Simulation summary

## trigonal Fe9Al2Zn (space group P-3m1, No. 164)
MACE-MPA-0 (machine-learned potential) results
aggregate shear-wave velocity V_S: 2.571 km s⁻¹
Debye temperature derived from elastic moduli: 376.9 K

## monoclinic Sb2TlO4F (space group C2/m, No. 12)
PBEsol results
aggregate shear-wave velocity V_S: 1.686 km s⁻¹
Debye temperature derived from elastic moduli: 233.4 K

## Cu4Sn2S2TeSe3 (space group P1)
MACE-MPA-0 (machine-learned potential) results
aggregate shear-wave velocity V_S: 1.794 km s⁻¹
Debye temperature derived from elastic moduli: 209.2 K

## V2Ni4AlGa5 (space group I4/mmm)
PET-OMat-S (machine-learned potential) results
aggregate shear-wave velocity V_S: 2.702 km s⁻¹
Debye temperature derived from elastic moduli: 384.9 K

## orthorhombic Mn4Fe2SiGe5 (space group Immm, No. 71)
SevenNet-0 (machine-learned potential) results
aggregate shear-wave velocity V_S: 2.441 km s⁻¹
Debye temperature derived from elastic moduli: 333.2 K

## triclinic Ag4Sn2S2Te3Se (space group P1, No. 1)
PBEsol results
aggregate shear-wave velocity V_S: 1.490 km s⁻¹
Debye temperature derived from elastic moduli: 164.5 K

## rhombohedral Zn2TiGeO6 (space group R3, No. 146)
SevenNet-l3i5 (machine-learned potential) results
aggregate shear-wave velocity V_S: 3.725 km s⁻¹
Debye temperature derived from elastic moduli: 570.7 K

## hexagonal ZrNbAlC (space group P-6m2, No. 187)
PBEsol results
aggregate shear-wave velocity V_S: 4.171 km s⁻¹
Debye temperature derived from elastic moduli: 551.9 K